Simulation summary

At the DFT-PBEsol level, the (110) facet of tetragonal RhPt (P4/mmm) (7.7 Å film) shows a theoretical energy band gap of 0.00 eV. According to HSE06@PBE, a 2D slab of 1T-hafnium disulphide (P3̄m1) (1 layer) has a theoretical energy band gap of 2.23 eV. In the lab, HfS2 (P-3m1) shows a band gap of 1.96 eV (n-type).